{"formula": "Co₃NiMn₄", "sg": "Im3̄m", "xc": "MEAM (force field)", "remark": "without LO-TO splitting", "ω_max(Γ) [cm-1]": 282}